SnV2S6 (tin vanadium sulfide) (C2/m), (010)-layered antiferromagnetic order; rev-vdW-DF2; largest spin moment on one atom 0.000 μB; energy relative to the ferromagnetic start 4.99 meV per V atom
Cu2NiSnO4 (copper nickel tin oxide) (P2/m), up-down-up-down spin configuration; DFT-r2SCAN; largest spin moment on one atom 1.631 μB; energy relative to the parallel start -5.528 meV per Ni atom
KRuO3 (potassium ruthenium oxide) (P2_1/c), biaxial ε∥ = -0.5%, (001) plane; DFT-PBEsol (remark: doubtful: the cell isn't fully relaxed); largest spin moment on one atom 0.110 μB; energy relative to the unstrained cell 0.250 meV/atom; mean in-plane stress, positive in tension -0.044 GPa
cubic K2ReCl6; PBEsol0 (remark: not the ground state); largest spin moment on one atom 2.593 μB; vs experiment: ordered moment 2.6 μB (for Re, 4.2 K)
CuGeF4 (C2/c), at 9 GPa; r2SCAN0; largest spin moment on one atom 0.852 μB
double perovskite La2FeCoO6 (R-3), -1.5% [0001] uniaxial strain; DFT-HSE06; largest spin moment on one atom 4.127 μB
Rb2LiCrI6 (rubidium lithium chromium iodide) (P-3m1), biaxial ε∥ = -1.5%, (0001) plane; MS0; largest spin moment on one atom 3.002 μB
La2RuScSe6 (lanthanum ruthenium scandium selenide) (Fm-3m), at 1 GPa; HSEsol (remark: doubtful); largest spin moment on one atom 0.669 μB
FeVSb2O8F2 (P-1), on the lattice of FeVP2O8F2; DFT-r2SCAN; largest spin moment on one atom 3.070 μB
γ-Na2UF6; r2SCAN+SOC; largest spin moment on one atom 1.920 μB; largest orbital moment on one atom, in size 0.944 μB
InSnCrF6 (indium tin chromium fluoride) (P3); DD-RSH-CAM; largest spin moment on one atom 2.652 μB
Fe6Ga2N (iron gallium nitride) (P4/mmm); DFT-HSE06; largest spin moment on one atom 2.830 μB
TiV3O8 (titanium vanadium oxide) (Pm), applied [100]–[010] shear of +1.2%; DFT-r2SCAN; largest spin moment on one atom 1.082 μB; energy relative to the unstrained cell 0.225 meV/atom; shear stress 0.260 GPa
ZrV2S4 (zirconium vanadium sulfide) (Cm), keeping the ZrV2Se4 lattice; DFT-r2SCAN; largest spin moment on one atom 2.487 μB
Mn2RhSe4 (manganese rhodium selenide) (C2/m), spin-parallel state; vdW-DF-cx; largest spin moment on one atom 2.794 μB
natrochalcite-type RbH3Cu2S2O10, keeping the KH3Cu2S2O10 lattice; LDA+U; largest spin moment on one atom 0.683 μB